DFT results

Q: What does MACE-MPA-0 (machine-learned potential) give for Cr₃Fe₂Ir₄ (Immm, no. 71) (remark: not the ground state)?
A: The energy of formation is -0.1 eV per atom.

Task: estimate the DFT (LDA) result for In3Ga4P2As5 (Cm) (remark: doubtful: it includes the strain energy of another functional's geometry).
Answer: energy of formation -0.3 eV per atom

Task: estimate the PBEsol+D3(BJ) result for In₂Ga₂TeSe₂S (Pm, no. 6) (remark: doubtful: it includes the strain energy of another functional's geometry).
Answer: energy of formation -0.4 eV per atom

Q: What does DFT (r2SCAN) give for Sr₂AlGeP (P2₁/m, no. 11)?
A: The energy of formation is -0.9 eV per atom.

Task: estimate the DFT (r2SCAN) result for VWCr₂ (Fm-3m, no. 225).
Answer: energy of formation 0.1 eV per atom

Q: What does MS-B86bl give for Li₆TaNbO₈ (P-1, no. 2) (remark: doubtful: it includes the strain energy of another functional's geometry)?
A: The energy of formation is -2.3 eV per atom.

Task: estimate the RPA@r²SCAN result for MgLa₂SiO₆ (I4/m, no. 87).
Answer: energy of formation -3.4 eV per atom

Q: What does optB88-vdW give for Mg₂CuAs₂O₈ (P-1, no. 2) (remark: doubtful: it includes the strain energy of another functional's geometry)?
A: The energy of formation is -1.7 eV per atom.

Task: estimate the mBEEF result for SnSe (I4/mmm, no. 139) (remark: doubtful: it includes the strain energy of another functional's geometry).
Answer: energy of formation -0.3 eV per atom
In experiments on SnSe (Pnma), the formation enthalpy is -88.7 kJ/mol (298.15 K).

Task: estimate the DFT (PBEsol) result for MgCoGa₂ (P2₁/c, no. 14).
Answer: energy of formation -0.3 eV per atom

Task: estimate the optB88-vdW result for Ag₆BiAsO₈ (R3, no. 146) (remark: doubtful: it relaxed to a cell whose proportions differ from the given one's by over 8%).
Answer: energy of formation -0.6 eV per atom

Task: estimate the hybrid DFT (HSE06) result for ZrCd₃ (Pm-3m, no. 221) (remark: doubtful: it includes the strain energy of another functional's geometry).
Answer: energy of formation -0.1 eV per atom

Q: What does DFT (PBEsol) give for Zr₃Au₂Zn₄ (C2/m, no. 12)?
A: The energy of formation is -0.5 eV per atom.

Q: What does DFT (LDA) give for CrGe (P6/mmm, no. 191) (remark: doubtful: it includes the strain energy of another functional's geometry)?
A: The energy of formation is 0.0 eV per atom.

Task: estimate the rVV10 result for TaMo3S4Se4 (Pm).
Answer: energy of formation -0.8 eV per atom

Task: estimate the AM05 result for VCo₃Ga₂ (P4/mmm, no. 123) (remark: doubtful: it includes the strain energy of another functional's geometry).
Answer: energy of formation -0.3 eV per atom

Q: What does SevenNet-0 (machine-learned potential) give for Hf2IrPd (C2/m)?
A: The energy of formation is -0.9 eV per atom.

Q: What does DFT (PBEsol) give for Lu₃TeSe₂H₃ (R32, no. 155)?
A: The energy of formation is -1.3 eV per atom.

Task: estimate the DFT (PBEsol) result for HfNbAg2Ge4 (Imma).
Answer: energy of formation -0.3 eV per atom

Q: What does DFT (PBEsol) give for SrPO₃F (P2₁/c, no. 14)?
A: The energy of formation is -2.9 eV per atom.

Q: What does PET-OMAD-S (machine-learned potential) give for YPdBi₂ (P4/nmm, no. 129)?
A: The energy of formation is -0.7 eV per atom.

Task: estimate the DFT (r2SCAN) result for Ta₂NbRu (Fm-3m, no. 225).
Answer: energy of formation -0.3 eV per atom

Q: What does DFT (PBEsol) give for RbWCl₆ (R-3m, no. 166)?
A: The energy of formation is -1.2 eV per atom.

Q: What does DFT (PBEsol) give for TiMnFePt (F-43m, no. 216)?
A: The energy of formation is -0.4 eV per atom.

Task: estimate the SCAN result for Ag₂GeTe₃ (Cmc2₁, no. 36) (remark: doubtful: it includes the strain energy of another functional's geometry).
Answer: energy of formation 0.0 eV per atom

Task: estimate the DFT (LDA) result for Pt₂Co₅Al₇ (P2/m, no. 10) (remark: doubtful: it includes the strain energy of another functional's geometry).
Answer: energy of formation -0.7 eV per atom

Q: What does r²SCAN+rVV10 give for RuCoNi (C2/m, no. 12) (remark: doubtful: it includes the strain energy of another functional's geometry)?
A: The energy of formation is 0.2 eV per atom.

Task: estimate the SCAN+rVV10 result for CaLaS₂ (P4/mmm, no. 123) (remark: doubtful: it includes the strain energy of another functional's geometry).
Answer: energy of formation -2.5 eV per atom

Q: What does DFT (r2SCAN) give for Mg₂PdAu₈ (C2/m, no. 12)?
A: The energy of formation is -0.3 eV per atom.

Q: What does BLYP give for Au₃Zn₅Cu₃ (Cm, no. 8) (remark: doubtful: it includes the strain energy of another functional's geometry)?
A: The energy of formation is -0.1 eV per atom.

Q: What does hybrid DFT (HSE06) give for CaAgSb (Pnma, no. 62) (remark: doubtful: it includes the strain energy of another functional's geometry)?
A: The energy of formation is -0.8 eV per atom.

Q: What does hybrid DFT (HSE06) give for Zr₂TaVNb₁₂ (Imm2, no. 44) (remark: doubtful: it includes the strain energy of another functional's geometry)?
A: The energy of formation is 0.1 eV per atom.